Computed values

GGA-PBEsol gives Ti$_{2}$NbN$_{3}$ (titanium niobium nitride) [I4/mmm] ((001) plane strained biaxially by +2.4%) a strain normal to the (001) plane of -0.918 %.
GGA-PBE gives an isolated sheet of InS (indium monosulfide) a mean electron effective mass of 0.24 electron masses.